Computed values

We ran BEEF-vdW on a (0001)-oriented slab of TiCo3 (about 8 Å thick, with tantalum in place of the outermost titanium) and found that its magnetization M is 0.66 μ_B/atom.
We ran DFT (PBEsol) on Sr2CoTcO6(100) in I4/m, No. 87 (film thickness 10.9 Å) (remark: not the ground state) and found that its magnetization M is 0.20 μ_B/atom.
When a (001)-oriented slab of Nb2VC2 (around 11 Å in thickness, indices relative to the ordered structure's axes, outermost V exchanged for Cr) is calculated with DFT (PBEsol), the magnetization M is 0.24 μ_B/atom.
When Mn3SnC in Cmcm, No. 63 is calculated with DFT (PBEsol), the magnetization M is 1.31 μ_B/atom. Experimentally, Mn3SnC (perovskite, Pm-3m) has a saturation moment per atom of 0.42 μB (ferromagnetic, per Mn atom).